Computed values

With DFT-r2SCAN, we obtain for Ti₄CN₃ [C2/m, #12] (remark: doubtful: it includes the strain energy of another functional's geometry) an E_f of -1.77 eV atom⁻¹.
With PET-OMAD-S+D3(BJ) (machine-learned potential), we obtain for an ultrathin sheet of SnGeBi₄Te₈ [Cm, #8] (1 layer thick) an E_f of -0.10 eV atom⁻¹.